the aluminum hafnium nitride Al$_2$HfN in Immm, orthorhombic was studied in PET-OMat-S (machine-learned potential) (remark: without LO-TO splitting), where its top zone-centre optical mode equals 438 cm⁻¹.
Hf$_3$Co$_4$Zn intermetallic in R$\bar{3}$m, rhombohedral was studied in MACE-MPA-0 (machine-learned potential) (remark: without LO-TO splitting), where its top zone-centre optical mode equals 205 cm⁻¹.
Sr$_2$IrNi$_2$ intermetallic in Immm, orthorhombic was studied in PBEsol (remark: without LO-TO splitting), where its top zone-centre optical mode equals 228 cm⁻¹.
Within PBEsol, Cs$_2$PbBrI$_3$ in Immm, orthorhombic ((001) in-plane biaxial strain of +1.6%, no out-of-plane cell relaxation) (remark: without LO-TO splitting) is found to have a top zone-centre optical mode of 92 cm⁻¹.